First-principles data

| Formula | Symmetry | Case | Theory | Remark | Result |
|---|---|---|---|---|---|
| β-Ga2O3 | C2/m | missing gallium atom neighboring a hydrogen interstitial, 4-fold O-coordinated Ga site, mean distance 1.84 Å, total magnetic moment 1 μB for q = +1 and 2 μB for q = 0, metastable configuration for q = +1 | DD-r2SCAN | may be a broken-symmetry spin state; one charge is never the lowest (negative U); the spin is unsure | (1+/0) donor level above the valence band 1.74 eV; (1+/0) donor level below the conduction band 3.80 eV |
| alpha-quartz SiO2 | - | zirconium on the silicon site neighboring a hydrogen interstitial, total magnetic moment 1 μB for q = 0 and 0 μB for q = -1, metastable configuration at q = -1 | HISS | one charge is never the lowest (negative U); this method missed its lab check | (0/1−) acceptor level above the valence band 6.35 eV; (0/1−) acceptor level below the conduction band 2.62 eV |
| wurtzite GaN | P63mc | In on Ga's site next to interstitial N, net spin 1 μB at charge +2 and 2 μB at charge +1 | DD-r2SCAN | the pair isn't bound at some charges | (2+/1+) double donor level above the valence band 0.53 eV; (2+/1+) double donor level below the conduction band 3.16 eV |
| tetragonal perovskite PbTiO3 | - | nickel on the titanium site | r2SCAN with HSE06 band edges | less sure for a partly filled d or f shell; the host's gap is unsure; this method missed its lab check | (1−/2−) double acceptor level above the valence band 0.69 eV; (1−/2−) double acceptor level below the conduction band 2.37 eV |